PBEsol run on orthorhombic Al₃Fe₅ (Cmmm) finished: a = 5.620 angstrom, lattice parameter b = 7.970 angstrom, c-axis lattice parameter = 3.976 angstrom, volumetric mass density = 6.716 g cm⁻³, avg. NN distance rNN = 2.418 angstrom, d_min(Fe–first shell) = 2.401 angstrom
PBEsol+D3(BJ) run on triclinic C₂₂H₁₂N₂O₂S (P-1), at 0.5 GPa (remark: doubtful) finished: CBM effective mass = 4.65 m_e
LDA run on orthorhombic carbon disulfide (CS₂) (Cmce), at 0.5 GPa finished: volume per atom = 21.0 Å³/atom
LDA run on Zr3Pd3Al2Ga (Amm2), Amm2 order with 33% unlike pairs finished: calculated band gap Eg = 0.00 eV
r2SCAN run on hexagonal CuHfSi (P6₃/mmc) finished: E_f = -0.58 eV/atom
PET-OMat-S (machine-learned potential) run on tetragonal Pd₅VAs (P4/mmm) finished: volume per atom = 15.8 Å³/atom
PBEsol run on tetragonal ReTa₄ (I4/m), at 5 GPa finished: volume per atom = 16.6 Å³/atom
optPBE-vdW run on orthorhombic NiTiGeSi (Pmn2₁) finished: average DOS within approximately ±0.2 eV of the Fermi level = 0.374 states/eV per atom
r2SCAN+D4+SOC run on CaAgSb (Pnma), +1% biaxial strain in the (001) plane (remark: doubtful: the gap is so narrow that the bands may be crossed or inverted) finished: calculated direct gap Eg,dir = 0.479 eV
rVV10 run on Nb3VS8 (P-6m2) finished: average DOS within approximately ±0.4 eV of the Fermi level = 0.643 states/eV per atom, spin polarisation in the vicinity of the Fermi level = -9.59 %, polycrystalline shear modulus in the Voigt-Reuss-Hill approximation = 27.28 GPa, Hill-averaged Young's modulus = 69.24 GPa, stiffness matrix element C11 = 162.7 GPa, stiffness matrix element C12 = 55.91 GPa
SevenNet-0 (machine-learned potential) run on Co3PdNi4 (C2/m) finished: K0 = 209 GPa
r2SCAN run on monoclinic RhIrMn₃Se₈ (Cm), at 4 GPa (remark: not the ground state; doubtful: this method may have relaxed the cell to another structure than the given one) finished: magnetization M = 0.85 μB/atom